DFT results

amorphous In-Ga-Zn oxide (In:Ga:Zn = 1:4:1), H atom (neighbours Ga at 1.58 Å (which has 3 O), Zn at 1.67 Å (3 O); nearest O at 2.27 and 2.65 Å) at an O vacancy holding one H (charge -1; as H on metal; the missing O was bonded to 1 In, 2 Ga and 1 Zn; nearest metals Ga at 1.7 Å, Zn at 2.1 Å, In at 2.3 Å, Ga at 2.6 Å and Ga at 3.4 Å)
functional: LAK on r2SCAN geometries
remark: such values missed their lab check, which had only other elements; a learned potential made the glass; metals trap two of the electrons, and in HSE06 such forms are almost never as stable as charge +1; includes a lasting rearrangement of the glass
²H quadrupole coupling C_Q (eQV_zz/h): 0.109 MHz
EFG asymmetry parameter η: 0.15

amorphous indium-gallium oxide (3:1 In:Ga), H atom (of a hydroxyl; nearest O at 0.987 and 1.56 Å; its O has Ga at 1.99 Å (which has 6 O), In at 2.13 Å (4 O)) at interstitial H (charge -1; as a hydroxyl; nearest metals Ga at 2.7 Å, Ga at 2.7 Å, In at 2.8 Å, In at 2.8 Å and Ga at 3.2 Å)
functional: LAK on r2SCAN geometries
remark: such values missed their lab check, which had only other elements; a learned potential made the glass; metals trap two of the electrons, and in HSE06 such forms are almost never as stable as charge +1; includes a lasting rearrangement of the glass
²H quadrupole coupling C_Q (eQV_zz/h): 0.211 MHz
EFG asymmetry parameter η: 0.09

a-In–Ga–Zn–O with cation ratio In:Ga:Zn = 1:3:6, H atom (neighbours Zn at 1.57 Å (which has 3 O), Zn at 1.84 Å (4 O); nearest O at 2.30 and 2.60 Å) at interstitial H (charge -1; as H on metal; nearest metals Zn at 1.6 Å, Zn at 1.8 Å, Zn at 2.6 Å, Ga at 2.9 Å and Ga at 3.4 Å)
functional: LAK on r2SCAN geometries
remark: such values missed their lab check, which had only other elements; a learned potential made the glass; usually not the lowest form at this charge; includes a lasting rearrangement of the glass
²H quadrupole coupling C_Q (eQV_zz/h): 0.059 MHz
EFG asymmetry parameter η: 0.58

amorphous In-Ga-Zn oxide (In:Ga:Zn = 2:1:3), H atom (neighbours In at 1.97 Å (which has 5 O), In at 2.04 Å (5 O); nearest O at 2.52 and 2.69 Å) at an O vacancy holding one H (charge +1; as H on metal; the missing O was bonded to 4 In; nearest metals In at 2.1 Å, In at 2.2 Å, In at 2.4 Å, In at 2.7 Å and Zn at 3.0 Å)
functional: r2SCAN meta-GGA
remark: such values missed their lab check, which had only other elements; a learned potential made the glass
²H quadrupole coupling C_Q (eQV_zz/h): 0.037 MHz
EFG asymmetry parameter η: 0.35

amorphous Ga-Zn oxide (Ga:Zn = 1:5), H atom (neighbours Zn at 1.63 Å (which has 3 O), Zn at 1.65 Å (3 O); nearest O at 2.75 and 2.83 Å) at an O vacancy holding one H (charge -1; as H on metal; the missing O was bonded to 4 Zn; nearest metals Zn at 1.9 Å, Zn at 2.0 Å, Zn at 2.1 Å, Zn at 2.2 Å and Zn at 3.4 Å)
functional: LAK on r2SCAN geometries
remark: such values missed their lab check, which had only other elements; a learned potential made the glass; it may ionize in a larger cell; metals trap two of the electrons, and in HSE06 such forms are almost never as stable as charge +1
²H quadrupole coupling C_Q (eQV_zz/h): 0.083 MHz
EFG asymmetry parameter η: 0.25

a-In–Ga–Zn–O with cation ratio In:Ga:Zn = 5:1:6, H atom (neighbours Zn at 1.71 Å (which has 3 O), Zn at 1.73 Å (3 O), Zn at 2.08 Å (4 O); nearest O at 2.72 and 2.88 Å) at an O vacancy holding one H (charge -1; as H on metal; the missing O was bonded to 4 Zn; nearest metals Zn at 1.8 Å, Zn at 1.9 Å, Zn at 2.1 Å, Zn at 2.1 Å and Ga at 3.5 Å)
functional: r2SCAN meta-GGA
remark: such values missed their lab check, which had only other elements; a learned potential made the glass; it may ionize in a larger cell; metals trap two of the electrons, and in HSE06 such forms are almost never as stable as charge +1; the sign means little, as η is near 1
²H quadrupole coupling C_Q (eQV_zz/h): -0.041 MHz
EFG asymmetry parameter η: 0.96

a-In–Ga–Zn–O with cation ratio In:Ga:Zn = 2:3:1, H atom (neighbours Ga at 1.62 Å (which has 3 O), In at 2.42 Å (5 O); nearest O at 2.85 and 2.86 Å) at an O vacancy holding one H (charge +1; as H on metal; the missing O was bonded to 2 In and 2 Ga; nearest metals Ga at 1.9 Å, In at 2.3 Å, Ga at 2.5 Å, In at 2.8 Å and Ga at 3.6 Å)
functional: LAK on r2SCAN geometries
remark: such values missed their lab check, which had only other elements; a learned potential made the glass
²H quadrupole coupling C_Q (eQV_zz/h): 0.069 MHz
EFG asymmetry parameter η: 0.04

amorphous Ga₂O₃ (a-Ga₂O₃), H atom (of a hydroxyl; nearest O at 0.973 and 2.39 Å; its O has Ga at 1.90 Å (which has 5 O), Ga at 2.10 Å (6 O)) at interstitial H (charge +1; as a hydroxyl; nearest metals Ga at 2.3 Å, Ga at 2.6 Å, Ga at 2.7 Å, Ga at 2.7 Å and Ga at 2.9 Å)
functional: HSE06 on r2SCAN geometries
remark: such values missed their lab check, which had only other elements; a learned potential made the glass
²H quadrupole coupling C_Q (eQV_zz/h): 0.277 MHz
EFG asymmetry parameter η: 0.07

amorphous indium-zinc oxide (2:1 In:Zn), H atom (neighbours In at 1.91 Å (which has 3 O), In at 1.93 Å (5 O); nearest O at 2.67 and 2.69 Å) at an O vacancy with one H 2.5 Å away (charge -1; as H on metal; the missing O was bonded to 4 In; the metals nearest to the vacant site are In at 1.6 Å, In at 1.9 Å, In at 2.4 Å, In at 2.6 Å and Zn at 3.6 Å)
functional: HSE06 on r2SCAN geometries
remark: such values missed their lab check, which had only other elements; a learned potential made the glass; it may ionize in a larger cell; metals trap two of the electrons, and in HSE06 such forms are almost never as stable as charge +1
²H quadrupole coupling C_Q (eQV_zz/h): 0.042 MHz
EFG asymmetry parameter η: 0.46

a-In–Ga–Zn–O with cation ratio In:Ga:Zn = 10:1:1, H atom (of a hydroxyl; nearest O at 0.975 and 1.92 Å; its O has In at 2.10 Å (which has 6 O), In at 2.26 Å (6 O), In at 2.32 Å (5 O); H at 2.17 Å) at two interstitial H from a split H2 (charge 0; as one H on metal and a hydroxyl; the metals nearest to either H are In at 1.9 Å, In at 2.0 Å, In at 2.5 Å, In at 2.6 Å and In at 2.7 Å)
functional: LAK on r2SCAN geometries
remark: such values missed their lab check, which had only other elements; a learned potential made the glass
²H quadrupole coupling C_Q (eQV_zz/h): 0.262 MHz
EFG asymmetry parameter η: 0.04

amorphous In-Ga-Zn oxide (In:Ga:Zn = 1:1:2), H atom (of a hydroxyl; nearest O at 0.967 and 2.35 Å; its O has In at 2.18 Å (which has 6 O), In at 2.19 Å (6 O)) at an O vacancy holding two H (charge +2; as one H on metal and a hydroxyl; the missing O was bonded to 1 Ga and 2 Zn; nearest metals Ga at 1.9 Å, Zn at 2.0 Å, Zn at 2.5 Å, Ga at 3.3 Å and Zn at 3.4 Å)
functional: LAK on r2SCAN geometries
remark: such values missed their lab check, which had only other elements; a learned potential made the glass
²H quadrupole coupling C_Q (eQV_zz/h): 0.301 MHz
EFG asymmetry parameter η: 0.03

amorphous indium-gallium oxide (2:1 In:Ga), H atom (neighbours Ga at 1.73 Å (which has 4 O), In at 1.82 Å (4 O); nearest O at 2.34 and 2.49 Å) at an O vacancy with one H 4.3 Å away (charge -1; as H on metal; the missing O was bonded to 2 In and 1 Ga; the metals nearest to the vacant site are In at 1.8 Å, In at 2.0 Å, In at 2.2 Å, In at 2.3 Å and In at 3.8 Å)
functional: HSE06 on r2SCAN geometries
remark: such values missed their lab check, which had only other elements; a learned potential made the glass; it may ionize in a larger cell; metals trap two of the electrons, and in HSE06 such forms are almost never as stable as charge +1
²H quadrupole coupling C_Q (eQV_zz/h): 0.098 MHz
EFG asymmetry parameter η: 0.07